Computed values

DFT-r2SCAN gives AuNaC2 (P4/mmm, No. 123) an E_f of 0.13 eV/atom.

DFT-r2SCAN predicts that CuAlSeTe (Cc) has an E_f of -0.57 eV/atom.